{"formula": "IrGe4", "sg": "#152", "case": "Sn replacing Ir, 1 in every 6 substituted", "xc": "r²SCAN", "density of electronic states g(E) within roughly 0.4 eV on either side of the Fermi level [states/eV per atom]": 0.280}